Computed values

With r2SCAN, we obtain for a Ge-for-C substitution in SiC₂N₄ (Pn3̄m, No. 224) (on 1 of 16 sublattice sites) a cell parameter a of 6.581 angstrom, a ⟨dNN⟩ (dopant site, 2-fold coordination) of 1.622 angstrom and an atomic volume change ΔΩ/Ω0 of -2.947 %. With rVV10, we obtain for a Sb-for-Se substitution (site 4 of 4) in SnPtSe₄ (P3̄m1, No. 164) (on 1 of 24 sublattice sites) a cell parameter a of 3.901 angstrom, a lattice constant c of 21.98 angstrom, a ⟨dNN⟩ (dopant site, 3-fold coordination) of 2.956 angstrom and an atomic volume change ΔΩ/Ω0 of -0.258 %. With PBEsol, we obtain for a (100) film of SrPd4Si4 (about 8 Å thick (on the ordered crystal's own axes)) a cell parameter a of 4.578 angstrom, a b of 8.305 angstrom, a nearest-neighbor distance averaged over all atoms of 2.485 angstrom and a geometric thickness (center to center of the outermost atoms) of 7.296 angstrom. Calculations on Cu₂ZnZrSe₄ (I4̄2m, No. 121) with PBEsol yield a cell parameter a of 5.702 angstrom, a lattice constant c of 11.10 angstrom, a crystal density of 5.517 g cm⁻³, a nearest-neighbor distance averaged over all atoms of 2.424 angstrom and a mean nearest-neighbour (NN) distance of copper for a coordination number of 4 of 2.398 angstrom. With r2SCAN, we obtain for a N-for-O substitution (next to 1 H and 1 S) in H₂CoSO₅ (C2/c, No. 15) (doped with 10% nitrogen) a cell parameter a of 6.856 angstrom, a b of 7.756 angstrom, a lattice constant c of 7.390 angstrom, a ⟨dNN⟩ (dopant site, 2-fold coordination) of 1.299 angstrom and an atomic volume change ΔΩ/Ω0 of 0.013 %. With PBEsol, we obtain for a (11-20) film of FrLuSe2 (about 8 Å thick (on the ordered crystal's own axes)) a cell parameter a of 7.141 angstrom, a b of 8.692 angstrom, a nearest-neighbor distance averaged over all atoms of 2.919 angstrom and a geometric thickness (center to center of the outermost atoms) of 7.165 angstrom. With r2SCAN+D3(BJ), we obtain for a Be-for-Ga substitution in hexagonal GaTe (P6₃/mmc, No. 194) (on 1 of 16 sublattice sites) a cell parameter a of 4.066 angstrom, a lattice constant c of 16.63 angstrom, a ⟨dNN⟩ (dopant site, 4-fold coordination) of 2.416 angstrom and an atomic volume change ΔΩ/Ω0 of -2.392 %. With HSE06, we obtain for SrAl₂Po₄ (I422, No. 97) a cell parameter a of 8.570 angstrom, a lattice constant c of 6.867 angstrom, a crystal density of 6.437 g cm⁻³, a nearest-neighbor distance averaged over all atoms of 2.853 angstrom and a mean nearest-neighbour (NN) distance of strontium for a coordination number of 8 of 3.599 angstrom. With r2SCAN, we obtain for TiCoNiZn (I4̄m2, No. 119) a cell parameter a of 3.881 angstrom, a lattice constant c of 6.400 angstrom, a crystal density of 7.955 g cm⁻³, a nearest-neighbor distance averaged over all atoms of 2.515 angstrom and a shortest nearest-neighbor distance of 2.515 angstrom. Calculations on a C-for-N substitution (5-fold site) in Ca₃MnN₃ (Cmcm, No. 63) (on 1 of 12 sublattice sites) with HSE06 yield a cell parameter a of 8.380 angstrom, a b of 10.24 angstrom, a lattice constant c of 5.008 angstrom, an average distance from the dopant site to its nearest neighbor of 1.689 angstrom and an atomic volume change ΔΩ/Ω0 of 0.709 %. With r2SCAN, we obtain for a Hf-for-Nb substitution in NbAu₂ (I4/mmm, No. 139) (on 1 of 9 sublattice sites) a cell parameter a of 2.952 angstrom, a lattice constant c of 12.13 angstrom, a ⟨dNN⟩ (dopant site, 12-fold coordination) of 2.922 angstrom and an atomic volume change ΔΩ/Ω0 of 0.795 %. Calculations on Pd₃Te₄ (C2/m, No. 12) with r2SCAN yield a cell parameter a of 13.22 angstrom, a b of 4.180 angstrom and a lattice constant c of 7.007 angstrom. With r2SCAN, we obtain for a Sr-for-Ca substitution in BaCaZnP₂ (Cmc2₁, No. 36) (on 1 of 12 sublattice sites) a cell parameter a of 4.226 angstrom, a b of 16.85 angstrom, a lattice constant c of 7.038 angstrom, a ⟨dNN⟩ (dopant site, 13-fold coordination) of 3.277 angstrom and an atomic volume change ΔΩ/Ω0 of 0.772 %. With r2SCAN, we obtain for a Se-for-Sb substitution (next to 1 Ga and 3 In) in ordered In₀.₂₅Ga₀.₇₅As₀.₆₂₅Sb₀.₃₇₅ (P3m1, No. 156) (on 1 of 9 sublattice sites) a cell parameter a of 4.180 angstrom, a lattice constant c of 27.83 angstrom, a ⟨dNN⟩ (dopant site, 4-fold coordination) of 2.663 angstrom and an atomic volume change ΔΩ/Ω0 of -0.578 %. With r2SCAN, we obtain for Zn substituting for Ag (site 1 of 3) in Ag5Cu2 (R-3m) (1 in 20) a cell parameter a of 2.829 angstrom, a lattice constant c of 47.34 angstrom, a ⟨dNN⟩ (dopant site, 12-fold coordination) of 2.850 angstrom and an atomic volume change ΔΩ/Ω0 of -0.748 %. With HSE06, we obtain for RaS₂ (C2/c, No. 15) a cell parameter a of 9.498 angstrom, a b of 4.908 angstrom and a lattice constant c of 9.341 angstrom.